Simulation summary

compound, symmetry, method, shear modulus [GPa], Young's modulus [GPa]
Ti5Sn, P21/m, DFT-r2SCAN, 51, 132
TiCoRuAl, No. 216, DFT-r2SCAN, 136, 336
Sc2Mn3Al, No. 5, DFT-r2SCAN, 59, 138
Fe3GaSn2, No. 191, DFT-r2SCAN, 63, 157